Crystal  Symmetry  Case  Method  Remark  Result
cubic indium phosphide  F-43m  1/6[11-2](111) slip, in the glide set  HSE06 on r2SCAN geometries  not checked against measurements  unstable SFE with out-of-plane relaxation only 1111 mJ/m²; generalized stacking fault energy (GSFE) at the end of the slip path, relaxed only normal to the fault plane 20.8 mJ/m²
cubic gallium antimonide  F-43m  1/6[11-2](111) slip, in the glide set, under 3% compressive strain along the plane's normal, counting the work against that constant stress  HSE06 on r2SCAN geometries  not checked against measurements; the cell has little or no gap  unstable SFE with out-of-plane relaxation only 1257 mJ/m²; generalized stacking fault energy (GSFE) at the end of the slip path, relaxed only normal to the fault plane 57.2 mJ/m²
CoSi2  Fm-3m  slip by 1/2[1-10] on (111), between atomic planes 1.53 Å apart  LDA on r2SCAN geometries  not checked against measurements  unstable stacking-fault energy, also relaxed sideways 1539 mJ/m²
cubic aluminum antimonide  F-43m  1/2[1-10](111) slip, in the shuffle set, under 3% tensile strain along the plane's normal, counting the work against that constant stress  HSE06 on r2SCAN geometries  not checked against measurements  unstable stacking-fault energy, also relaxed sideways 974 mJ/m²
cubic zirconium carbide  Fm-3m  1/2[1-10](111) slip  PBEsol on r2SCAN geometries  not checked against measurements  unstable SFE with out-of-plane relaxation only 3444 mJ/m²
hexagonal indium nitride  P63mc  1/3[-12-10](10-10) slip, between atomic planes 2.05 Å apart, with 2×10²⁰ free electrons per cm³  PBEsol on r2SCAN geometries  not checked against measurements  unstable SFE with out-of-plane relaxation only 1409 mJ/m²
cubic silicon carbide  F-43m  1/2[1-10](111) slip, in the shuffle set, with 10×10²⁰ free electrons per cm³  LDA on r2SCAN geometries  not checked against measurements  unstable SFE with out-of-plane relaxation only 3804 mJ/m²
tetragonal titanium aluminide  P4/mmm  1/2[1-10](111) slip, under 2% tensile biaxial strain in the plane  LDA on r2SCAN geometries  not checked against measurements; the true top may lie between two points  unstable stacking-fault energy, also relaxed sideways 501 mJ/m²
hexagonal gallium arsenide  P63mc  1/3[-12-10](10-10) slip, between atomic planes 2.31 Å apart  PBEsol on r2SCAN geometries  not checked against measurements  unstable SFE with out-of-plane relaxation only 1126 mJ/m²
cubic cadmium telluride  F-43m  1/6[11-2](111) slip, in the glide set  PBEsol on r2SCAN geometries  not checked against measurements  unstable SFE with out-of-plane relaxation only 541 mJ/m²; generalized stacking fault energy (GSFE) at the end of the slip path, relaxed only normal to the fault plane 13.7 mJ/m²
C  Fd-3m  slip by 1/6[11-2] on (111), in the glide set  r2SCAN  not checked against measurements  unstable SFE with out-of-plane relaxation only 5859 mJ/m²; normalized displacement at the GSFE curve maximum, with atoms relaxed only normal to the fault plane 0.5; τ_max (relaxed only along the normal) 138.98 GPa; generalized stacking fault energy (GSFE) at the end of the slip path, relaxed only normal to the fault plane 296 mJ/m²
hexagonal vanadium disilicide  P6222  1/3[2-1-10](01-10) slip, between atomic planes 0.64 Å apart  r2SCAN  not checked against measurements; this method probably overstates the magnetism  unstable SFE with out-of-plane relaxation only 2929 mJ/m²; normalized displacement at the GSFE curve maximum, with atoms relaxed only normal to the fault plane 0.25; τ_max (relaxed only along the normal) 42.52 GPa
cubic boron nitride  F-43m  1/6[11-2](111) slip, in the glide set, beside an intrinsic fault, as in twinning  HSE06 on r2SCAN geometries  not checked against measurements  unstable stacking-fault energy with the perfect crystal as zero, atoms relaxed only normal to the slip plane 3789 mJ/m²; generalized stacking fault energy (GSFE) at the end of the slip path, referenced to the perfect crystal, relaxed only normal to the fault plane 191 mJ/m²
hexagonal molybdenum phosphide  P-6m2  slip on (01-10) with slip vector [0001]  RPBE on r2SCAN geometries  not checked against measurements  unstable SFE with out-of-plane relaxation only 1801 mJ/m²
cubic gallium nitride  F-43m  1/2[1-10](111) slip, in the glide set  PBEsol on r2SCAN geometries  not checked against measurements  unstable SFE with out-of-plane relaxation only 6460 mJ/m²
AlAs  F-43m  slip by 1/2[1-10] on (111), in the shuffle set, under 3% tensile strain along the plane's normal, counting the work against that constant stress  r2SCAN  not checked against measurements  unstable stacking-fault energy, also relaxed sideways 1175 mJ/m²; fractional slip displacement at the energy maximum, with lateral as well as normal relaxation 0.5